Calculated properties

## hydroxylated monoclinic HfO2(-111), with 2.3 terminal OH and 2.3 bridging OH per nm², HfCl4 adsorbed on a full inhibitor layer of (dimethylamino)trimethylsilane (bound by SiMe3(NMe2) + H* → SiC3H9* + C2H7N; 3.1 per nm²), less one molecule per cell,, 1.31 nm² cell, gas at 10 Pa
transition-state theory on r2SCAN+rVV10 results
remark: not checked against measurements; the reference layer relaxed to a lower form; with estimated vibrations
log10 θ_mol,eq (fractional, non-reactive) at 250 °C: 0.0

## bare TiN(100), dicarbonyl(cyclopentadienyl)(ethyl)ruthenium adsorbed on a full inhibitor layer of aniline (bound by aniline → C6H6N* + ½ H2; 4.5 per nm²), 1.78 nm² cell, gas at 10 Pa
transition-state theory on r2SCAN+rVV10 results
remark: not checked against measurements; with estimated vibrations
log10 θ_mol,eq (fractional, non-reactive) at 250 °C: -10.1